Computed values

[DFT (PBEsol)] ruthenium aluminide in Pm3̄m, #221, randomly distributed substitutional Zr on Al sites, 2.8 per 100 lattice sites, or 6% of the Al sites: shortest distance from Zr to the nearest Zr = 3.12 Å, shortest distance from Zr to the nearest Al = 2.92 Å, shortest distance from Zr to the nearest Ru = 2.60 Å, shortest distance from Al to the nearest Al = 2.92 Å, shortest distance from Al to the nearest Ru = 2.52 Å, shortest distance from Ru to the nearest Ru = 2.86 Å